First-principles data

Compound, Space group, System, Functional, Remark, Result
Nb₂PSbS₂, "Cm, monoclinic", -, PET-OMAD-S (machine-learned potential), -, formation energy from the elements -0.78 eV/atom
LiAgTa₂O₆, "R32, rhombohedral", 1/1 SL, PBEsol, -, formation energy from the elements -2.38 eV/atom
ZrSnSi4C2Ge4, Pmm2, 1 + 1 superlattice, PBEsol, -, calculated energy band gap 0.00 eV
ZrTaMo, "Cmmm, orthorhombic", 1/1 SL, PBE, -, mean atomic volume 18.8 Å³ per atom
Li₂Mg₂BiAs, "P2₁/m, monoclinic", 2/2 SL, PBEsol, -, electronic DOS in a window of about ±0.4 eV centered on the Fermi energy 0.133 states/eV per atom
AgAuCuIn, "Pmm2, orthorhombic", 1/1 SL, r2SCAN, -, mean atomic volume 17.2 Å³ per atom
NbMoSe₄, "P6̄m2, hexagonal", -, PBE+D3(BJ), -, electronic DOS in a window of about ±0.4 eV centered on the Fermi energy 0.390 states/eV per atom
Sb₂Se₂Te, -, "two-dimensional (2D) nanosheet, two monolayers stacked with a 180° twist, selenium above antimony", HSE06, doubtful, ionization potential (IP) 4.67 eV
Ga₃P₂As, "P4̄m2, tetragonal", -, PET-OMat-S (machine-learned potential), -, mean atomic volume 21.8 Å³ per atom
BiSbTe₃, -, "two-dimensional (2D) nanosheet, bilayer, one layer rotated by 180°, Te directly above Te", PBE+D3(BJ), -, lattice parameter a 4.290 Å; mean nearest-neighbour (NN) spacing 3.052 Å; thickness d from the bottommost to the topmost atom 18.77 Å; center-to-center interlayer distance 11.27 Å
SbGaSe2S, -, "sheet, two layers, turned 180°, Se over Sb", PBE+D3, doubtful, electron affinity χ 4.86 eV
TcNi, "P4/mmm, tetragonal", 3/3 SL, PBEsol, -, electronic DOS in a window of about ±0.4 eV centered on the Fermi energy 1.306 states/eV per atom
PtTe₂, -, "two-dimensional (2D) nanosheet, bilayer, parallel stacking, Te above subsurface Te", LDA, -, electronic DOS in a window of about ±0.2 eV centered on the Fermi energy 0.296 states/eV per atom
TaNbCN, "P3, trigonal", 2/2 SL, PBEsol, -, formation energy from the elements -0.77 eV/atom
Sc₂In₂AlGaN₆, "Pmm2, orthorhombic", 1/1 SL, WC, doubtful: it includes the strain energy of another functional's geometry, formation energy from the elements -0.99 eV/atom
CdCl₂, -, "two-dimensional (2D) nanosheet, bilayer, one layer rotated by 180°, Cl directly above Cl", r²SCAN+D3(BJ), -, ionization potential (IP) 8.35 eV
TaWCN, "P3m1, trigonal", 2/2 SL, LDA, -, D_calc 12.98 g/cm3; mean nearest-neighbour (NN) spacing 1.978 Å; lattice parameter a 3.110 Å; lattice parameter c 11.93 Å; average distance from N to its 4 nearest neighbors 2.041 Å; average distance from C to its 4 nearest neighbors 2.035 Å
Co₄NiCu₃, "P2, monoclinic", -, LDA, -, net magnetic moment μ 0.85 Bohr magnetons per atom
AlInGa4P6, P3m1, 2 + 2 superlattice, PBEsol, -, formation energy from the elements -0.38 eV/atom
Co₂Cu₂AlIn, "P3m1, trigonal", 2/2 SL, PBEsol, -, net magnetic moment μ 0.41 Bohr magnetons per atom
ordered Zn₀.₅Hg₀.₅S, "P3m1, trigonal", -, PET-OMat-S (machine-learned potential), -, formation energy from the elements -0.43 eV/atom
TaNbAsP, "Imm2, orthorhombic", 1/1 SL, PBEsol, -, formation energy from the elements -0.87 eV/atom
Zr₂CoP, "P2₁/m, monoclinic", -, MACE-MPA-0 (machine-learned potential), -, mean atomic volume 16.6 Å³ per atom
Mn6AgZnN2, P4/mmm, -, PBEsol, -, net magnetic moment μ 1.05 Bohr magnetons per atom